hafnium (Hf) [No. 194], K in solid solution by RPBE on r²SCAN geometries (remark: the same calculation in r2SCAN missed its lab check on differences between solutes) -> Q_vac (equilibrium, from the most stable site) 2.84 eV